Crystal  Symmetry  System  Theory  Remark  Result
Zr3Te  P4/mmm  -  AM05+SOC  doubtful: it includes the strain energy of another functional's geometry  formation energy 0.3 eV/atom
Mg$_2$Hg$_2$SSe$_3$  P3m1  -  rVV10  -  volume 28 Å³/atom
Ca$_2$Ir$_3$As  R-3m  -  DFT-PBEsol  -  bulk modulus 158 GPa
Ba$_2$SSe  P4/mmm  in the unit cell of Sr$_2$SSe  DFT (LDA)  -  calculated band gap 1.3 eV
GaAl$_2$B$_2$Sb$_5$  R3m  -  PET-OMat-S (machine-learned potential)  -  bulk modulus 58 GPa
Al$_4$ZrSiO$_{10}$  Amm2  -  HSE06+BSE  -  binding energy of the lowest direct exciton 0.960 eV; energy of the lowest bright exciton 5.440 eV; refractive index at 589 nm with excitons 1.875
InGa$_3$N$_3$As  Cm  -  DFT-PBEsol  -  bulk modulus 121 GPa
SrTa$_2$S$_5$O  Cm  uniaxially strained by +2% along [001]  WC  -  calculated smallest direct gap 1.266 eV
L12 MnNi$_3$  -  -  hybrid DFT (HSE06)  without LO-TO splitting  highest zone-center phonon frequency 290 cm-1
RbNaSn$_2$Cl$_6$  R3  -  rSCAN  doubtful: it includes the strain energy of another functional's geometry  formation energy -1.5 eV/atom
Li$_3$YSc$_2$S$_3$Te$_3$  P31m  under biaxial strain of +0.8% in the (10-10) plane  GLLB-SC  -  calculated smallest direct gap 2.778 eV
MgYPdAu  F-43m  -  DFT-PBEsol  -  density of states within about 0.2 eV of the Fermi level 0.564 states/eV per atom; mean Fermi velocity 6.837 10⁵ m/s; shear modulus (Hill average) 20.81 GPa; Young's modulus (Hill average) 58.26 GPa; elastic constant C11 126.0 GPa; elastic constant C12 82.21 GPa
Cs$_2$SrCaBr$_6$  Fm-3m  -  MS0  -  volume 40 Å³/atom
ScLaSi2  Amm2  -  PET-OMat-S (machine-learned potential)  without LO-TO splitting  highest zone-center phonon frequency 346 cm-1
KLiSe6At2  R3  -  DFT-PBEsol  -  formation energy -0.2 eV/atom
NaLuPo2  R-3m  +2.4% uniaxial strain along [11-20]  DFT (r2SCAN)  -  calculated band gap 1.4 eV